DFT results

compound, symmetry, case, functional, E_form [eV]
Ba2Li3N4Ta, C2/c, "neutral vacancy on the N sublattice (V_N), nitrogen chemical potential at its upper limit", r²SCANh, 4.1
monoclinic O3V2, -, "neutral vacancy on the vanadium sublattice (v_V), vanadium chemical potential at its upper limit", r²SCAN+U, 4.0